First-principles data

r²SCAN run on RhBe2Zn in Fm-3m, no. 225 finished: formation energy = -0.35 eV/atom
GGA-PBEsol run on Lu2Sc2Os in I4/mmm, no. 139 finished: formation energy = -0.11 eV/atom
r2SCAN+D4 run on Mo2PoO8 in P-3m1 finished: formation energy = -1.80 eV/atom
GGA-PBEsol run on ScRhPdPb in F-43m finished: formation energy = -0.61 eV/atom
r²SCAN run on disodium dithionate (Na2S2O6) in P321, no. 150 finished: formation energy = -1.72 eV/atom; vs experimental value: Na2S2O6 (phase not stated): formation enthalpy -399.9 kcal/mol, or -1.734 eV/atom (298 K)
r2SCAN+U+rVV10 run on Cs2MnVBr6 in Fm-3m, no. 225 finished: formation energy = -1.58 eV/atom
r²SCAN run on Ca2Y5As5 in I4/mmm, no. 139 finished: formation energy = -1.49 eV/atom
rev-vdW-DF2 run on hafnium(I) chloride (HfCl) in R-3m, no. 166 finished: formation energy = -1.40 eV/atom
r²SCAN run on yttrium monotelluride (YTe) in P63/mmc, no. 194 finished: formation energy = -1.54 eV/atom
r²SCAN run on TiWTc2 in Fm-3m, no. 225 finished: formation energy = -0.45 eV/atom
r2SCAN+rVV10 run on YAgBi2 in P4/nmm finished: formation energy = -0.54 eV/atom
r2SCAN+rVV10 run on PdNb2Se6 in C2/m, no. 12 finished: formation energy = -0.81 eV/atom